| Compound | Symmetry | System | Theory | Principal ¹³C hyperfine coupling constant of smallest magnitude [MHz] | ¹³C hyperfine tensor eigenvalue with the second-largest absolute value [MHz] | Principal ¹³C hyperfine coupling constant of largest magnitude [MHz] | Core-polarization correction to the ¹³C Fermi-contact hyperfine coupling [MHz] |
|---|---|---|---|---|---|---|---|
| 4H-carborundum | - | carbon antisite on the silicon site paired with fluorine replacing carbon, 4H polytype, charge 0, spin 1/2, on the hexagonal site of Si and the quasi-cubic site of C, about Cs symmetry, nucleus: C with 1 C at 1.57 Å and 3 Si at 1.91 to 2.00 Å, 1.57 Å from the atom with the most spin | HSE06 | -24.5 | -25.7 | -26.8 | 2.94 |
| C | Fd-3m | W on C's site, charge 0, spin 1, about Td symmetry, nucleus: C with 4 C at 1.54 Å, 3.57 Å from the atom with the most spin, mean of 6 alike | HSE06 | -0.42 | -0.43 | 0.88 | -0.01 |
| monoclinic hafnium(IV) oxide | P21/c | carbon replacing oxygen paired with calcium replacing hafnium, charge 0, spin 1, on the O site with 3 Hf at a mean 2.08 Å, about C1 symmetry, nucleus: C with 1 O at 1.33 Å, 3 Hf at 2.34 to 2.75 Å and 1 Ca at 2.42 Å, part of the defect and with the most spin | HSE06 | -3.26 | 85.0 | 99.6 | -69.1 |